Computed values

1. BaSrCoVO6 (space group #216): DFT (LDA) (remark: doubtful: it includes the strain energy of another functional's geometry) energy of mixing from Sr2CoVO6 and Ba2CoVO6 in the Fm-3m structure -3.852 meV/atom